Computed values

Within rev-vdW-DF2, a 5-layer stack of WS2 in AbA BcB CbC BcB CaC stacking (stacking listed bottom to top, anions in uppercase) (remark: not checked against measurements) is found to have a valence band maximum relative to the vacuum above of -5.428 eV and a conduction band minimum relative to the vacuum above of -4.363 eV.